[HSE06 on r2SCAN geometries] non-crystalline InGaZnO₄, H atom (neighbours Ga at 1.57 Å (which has 3 O); nearest O at 2.62 and 2.77 Å) at an O vacancy holding one H (charge +1; as H on metal; the missing O was bonded to 1 In, 1 Ga and 2 Zn; nearest metals Ga at 1.9 Å, In at 2.3 Å, Zn at 2.6 Å, Zn at 3.1 Å and In at 3.6 Å) (remark: such values missed their lab check, which had only other elements; a learned potential made the glass; includes a lasting rearrangement of the glass): ²H quadrupole coupling constant C_Q = 0.074 MHz, ηQ = 0.13